Calculated properties

1. the reaction Al(N(CH3)2)* + H* → Al* + HN(CH3)2* on Al-terminated NiAl(100): rev-vdW-DF2 (remark: the saddle is only one stage's, and another may be higher; DFT didn't follow the whole path) Al-N bond length in the transition state (breaking bond) 1.91 Å, N-H separation at the saddle point for the nascent bond 1.51 Å, transition-state imaginary-mode wavenumber with immobile slab atoms, sign dropped 1147 cm^-1, transition-state net Bader charge of the adsorbate -0.42 e, ΔZPE‡ (forward) -0.06 eV